| Formula | Space group | Case | Method | Remark | Surface energy [J/m2] |
|---|---|---|---|---|---|
| WBSe3 | R3m, no. 160 | (0001) surface plane | r²SCAN+rVV10 | - | 0.2 |
| Ca2W3O8 | Cm, no. 8 | (100) surface plane | r²SCAN+U | perhaps lowered by a distortion | 1.0 |